Crystal  Space group  System  Theory  Remark  Result
HfS2  -  nanosheet  rev-vdW-DF2  -  EA 5.4 eV
L12 PtNi3  Pm-3m, no. 221  (111) facet, 6.2 Å film  DFT (r2SCAN)  -  E_surf 1.9 J/m^2
Ti5Nb3C2N6  Pm, no. 6  neutral C-site vacancy (VC) (next to 4 Nb and 2 Ti), 32-atom cell, from the pure elements  hybrid DFT (HSE06)  doubtful: it includes the strain energy of another functional's geometry  formation energy E_f 0.6 eV
Cs2MgCrH6  P-3m1, no. 164  -  r2SCANh  -  calculated band gap Eg 1.6 eV
SrCa2Mg2Ga2  R-3m, no. 166  (11-20) facet, 7.3 Å film  DFT (r2SCAN)  -  E_surf 0.8 J/m^2
HfTa4VC4  P2/m, no. 10  neutral C interstitial (C_{i}), 30-atom cell  DFT-PBEsol  doubtful: it relaxed to a cell whose proportions differ from the given one's by over 8%  electronic DOS in a window of about ±0.4 eV centered on the Fermi energy 0.378 states/eV per atom
ordered In0.625Ga0.25Al0.125N  P3m1, no. 156  neutral Ga-site vacancy (VGa) (site 2 of 2), 48-atom cell  DSH  -  calculated max. energy gap near EF 0.414 eV; calculated occupied-unoccupied gap 0.414 eV; net spin magnetisation per cell 3 μB; maximum spin magnetic moment on a single atom 0.664 μB
SrPSe3  P21/c  (100) surface, 11.5 Å film  hybrid DFT (HSE06)  -  calculated band gap Eg 3.0 eV
Cs2GeCl5I  I4mm, no. 107  -  PET-OMat-S (machine-learned potential)  -  volume per atom 36 A^3/atom
Pt3S2Se2Te2  P3m1, no. 156  -  r2SCAN+D3(BJ)  -  lattice parameter along the a axis 3.782 angstrom; cell length c 15.46 angstrom
PtNi2  C2/m, no. 12  (010) facet, 5.5 Å film  DFT-PBEsol  -  work function Φ 5.3 eV
MgCu5  C2/m, no. 12  (100) facet, 15.5 Å film  DFT (r2SCAN)  -  work function Φ 4.4 eV
Ti2NbP  Cmcm, no. 63  -  DFT-PBEsol  -  bulk elastic modulus 178 GPa
Sr3BiO6  R-3, no. 148  neutral Sr-on-Bi antisite (SrBi) (site 2 of 2), 40-atom cell  DFT (r2SCAN)  -  average nearest-neighbor outward relaxation at the defect site 0.306 angstrom; maximum atomic displacement in the host lattice 0.366 angstrom
GaAl3BAs5  R3m, no. 160  (11-20) facet, 5.8 Å film  DFT (r2SCAN)  -  EA 4.7 eV
Fe3CoPt4  P4/mmm, no. 123  (110) facet, 9.5 Å film  hybrid DFT (HSE06)  doubtful: the cells may be in different spin or electronic states, so their differences needn't come from the stated change  net magnetic moment μ 1.8 μB/atom